orthorhombic SrZnAsO5H [P212121, orthorhombic] | DFT (r2SCAN) | closest H–O contact distance 0.98 Å | closest As–O contact distance 1.69 Å | closest Zn–O contact distance 1.94 Å | closest Sr–O contact distance 2.49 Å
monoclinic hafnium nickel copper arsenide (Hf4NiCuAs2) [Pm, monoclinic] | DFT (r2SCAN) | product of resistivity and electron mean free path along the least favourable axis 45.9 ×10⁻¹⁶ Ω m² | degree of spin polarization of the current 13 %